Calculated properties

optB88-vdW//rev-vdW-DF2 predicts that Al(Me-amd)Cl2 adsorbed on Al/Cu-terminated θ-CuAl2(101) (Me-amd: N,N'-dimethylacetamidinate) (remark: the same calculation in rev-vdW-DF2 missed its lab check on binding energies; some starts fell apart, so it may be short-lived) has a harmonic free energy of adsorption at 10 Pa and 200 °C of -0.10 eV, a harmonic free energy of adsorption at 10 Pa and 300 °C of 0.20 eV and a harmonic free energy of adsorption at 10 Pa and 400 °C of 0.50 eV.

optB88-vdW//rev-vdW-DF2 predicts that Al(N(CH3)2)2(acac) adsorbed on Al/Cu-terminated η2-CuAl(001) (axes b < c < a) (acac: acetylacetonate) (remark: the same calculation in rev-vdW-DF2 missed its lab check on binding energies) has a harmonic free energy of adsorption at 10 Pa and 200 °C of -1.69 eV, a harmonic free energy of adsorption at 10 Pa and 300 °C of -1.33 eV and a harmonic free energy of adsorption at 10 Pa and 400 °C of -0.97 eV.